{"formula": "hexagonal NiNbP2", "sg": "P6_3/mmc, No. 194", "case": "Nb-site Ta, on 1 of 8 sublattice sites", "xc": "r2SCAN-L", "substitution energy E_sub [eV]": 0.26}
{"formula": "rhombohedral In3GaAs4", "sg": "R3m, No. 160", "case": "neutral interstitial H, cell size N_atoms = 48", "xc": "r2SCAN meta-GGA", "maximum atomic displacement in the host lattice [Å]": 0.515}
{"formula": "Zr2TaNbTe8", "sg": "P-3m1", "case": "neutral Zr vacancy, 36-atom cell", "xc": "r2SCAN+D3(BJ)", "average displacement of first-nearest-neighbor atoms away from the defect site [Å]": 0.334, "maximum atomic displacement in the host lattice [Å]": 0.860}
{"formula": "monoclinic CdHgSTe", "sg": "Pm, No. 6", "case": "neutral Te antisite on the S site (next to 2 Cd and 2 Hg), supercell size: 24 atoms, reference: pure elements", "xc": "r2SCAN-L", "remark": "doubtful: it includes the strain energy of another functional's geometry", "formation enthalpy [eV]": 0.45}
{"formula": "hexagonal Au2Cu (10-10) surface", "sg": "P-62m, No. 189", "case": "13.0 Å thick", "xc": "r2SCAN meta-GGA", "surface energy [J/m^2]": 1.11}
{"formula": "hexagonal TaSe2", "sg": "P-6m2, No. 187", "case": "Ta-site Sb (site 1 of 3), on 1 of 12 sublattice sites", "xc": "DFT (PBEsol)", "density of states within about 0.4 eV of the Fermi energy [states/eV per atom]": 0.625}
{"formula": "tetragonal TaRu2 (001) surface", "sg": "I4_1/amd, No. 141", "case": "18.0 Å thick", "xc": "r2SCAN meta-GGA", "mean NN distance [Å]": 2.674, "height difference between the highest and lowest nuclei in the film [Å]": 16.09, "shortest nearest-neighbor distance [Å]": 2.620}
{"formula": "Y3Sn7", "sg": "Cmmm", "case": "(100) surface, 4.4 Å film", "xc": "DFT-LDA", "vacuum work function [eV]": 3.85}
{"formula": "monoclinic MgCd3Zn2O6", "sg": "Cm, No. 8", "xc": "RS-DDH", "calculated widest gap in the density of states around E_F [eV]": 2.185, "calculated E_LUMO − E_HOMO [eV]": 2.185}
{"formula": "rhombohedral RhTe6Br3", "sg": "R-3c, No. 167", "case": "Te-site Se, doped with 8.33% selenium", "xc": "HSE06+D3(BJ)", "calculated widest gap in the density of states around E_F [eV]": 1.691, "calculated E_LUMO − E_HOMO [eV]": 1.691}
{"formula": "hexagonal Nb3AsTe3", "sg": "P6_3/m, No. 176", "case": "As-site Ge, on 1 of 6 sublattice sites", "xc": "r2SCAN+SOC", "density of states within about 0.4 eV of the Fermi energy [states/eV per atom]": 0.407}
{"formula": "CaIrGa4", "sg": "Pmma", "xc": "DFT (PBEsol)", "calculated band gap E_g [eV]": 0.00}
{"formula": "orthorhombic CaZnAl", "sg": "Imm2, No. 44", "xc": "r2SCAN meta-GGA", "lattice parameter a [Å]": 4.531, "b [Å]": 7.290, "c lattice constant [Å]": 7.842, "density [g/cc]": 3.397, "mean NN distance [Å]": 2.798, "shortest nearest-neighbor distance [Å]": 2.628}
{"formula": "triclinic KNa2YBr3Cl3", "sg": "P1, No. 1", "xc": "DFT-LDA", "remark": "doubtful: it includes the strain energy of another functional's geometry", "mixing energy relative to KNa2YCl6 and KNa2YBr6 in the R3 structure [meV atom⁻¹]": 2.378}
{"formula": "rhombohedral HfAuN (11-20) surface", "sg": "R-3m, No. 166", "case": "10.5 Å thick", "xc": "HISS", "E_vac − E_CBM [eV]": 3.67}
{"formula": "rhombohedral Al5As3Sb2 (11-20) surface", "sg": "R3m, No. 160", "case": "8.3 Å thick", "xc": "HSE06 hybrid DFT", "mean NN distance [Å]": 2.481, "height difference between the highest and lowest nuclei in the film [Å]": 7.215, "shortest nearest-neighbor distance [Å]": 2.422}